crystal  space group  system  theory  D(E) averaged from about 0.4 eV below to about 0.4 eV above EF [states/eV per atom]
TaW4TiN6  P-6m2  -  HSE06 hybrid DFT  0.335
Pt8Cu3AgGa4  Immm  pressure: 5 GPa  LDA (VWN)  0.258
Sc6As4SeS  C2  -  DFT (PBEsol)  0.324
Zr2WReS8  Pmm2  +4.5% shear strain between [100] and [001]  TPSS  0.398